Calculated properties

Ti₆Al₂O(0001) in P3̄m1, No. 164 (9.3 Å film) was studied in PBEsol, where its surface energy equals 2.39 J/m2.

CsNaZnS₂(001) in C2/c, No. 15 (8.2 Å film) was studied in PBEsol, where its surface energy equals 0.35 J/m2.

ScHfIr₂(110) in P4/mmm, No. 123 (11.0 Å film) was studied in PBEsol, where its surface energy equals 1.99 J/m2.

Hf₂Ir(001) in I4/mmm, No. 139 (20.8 Å film) was studied in MACE-MPA-0 (machine-learned potential), where its surface energy equals 1.75 J/m2.

Within r2SCAN, tetragonal CsO₂(001) (17.9 Å film) is found to have a surface energy of 0.14 J/m2.

The (0001) surface of Mg3YSc3 in P63/m (10.5 Å film) was studied in PBEsol, where its surface energy equals 1.07 J/m2.

ScTaCo₂Bi₂(100) in Pmn2₁, No. 31 (4.3 Å film) was studied in MACE-MPA-0 (machine-learned potential), where its surface energy equals 1.07 J/m2.

LiTiFePt(110) in F4̄3m, No. 216 (6.2 Å film) was studied in PET-OMat-S (machine-learned potential), where its surface energy equals 1.60 J/m2.